| formula | case | functional | remark | solution energy (taking up hexagonal Nd2O3 and giving off monoclinic HfO2) [eV per Nd] | dopant-induced shift in the vacuum-level step ΔE$_{vac}$ (dopant side minus far side) [eV] |
|---|---|---|---|---|---|
| substrate-free HfO$_{2}$ film 6 cation layers thick, cut parallel to the (101) plane of the tetragonal P42/nmc crystal | Miller indices based on a 3.6 × 3.6 × 5.2 Å unit cell, unpassivated, 2 Nd_Hf + 1 V_O per 45 Å² cell, Nd in the first subsurface cation layer | LDA on r²SCAN+rVV10 geometries | not checked against measurements; the doped film is only metastable | -0.615 | -1.23 |